Calculations on monoclinic aluminum niobate (gap: HSE06, wavelength: 589, thickness: 500) with r²SCAN yield a computed Kane parameter E$_p$ for the transition across the lowest direct bandgap of 0.41 eV.